Computed values

## Ta₂VTiHfC₅ [Pm]
HSE06 results
average DOS within approximately ±0.4 eV of the Fermi level: 0.242 states/eV per atom

## Pd₈Si₂Bi [C2/m]
PBEsol results
average DOS within approximately ±0.4 eV of the Fermi level: 0.397 states/eV per atom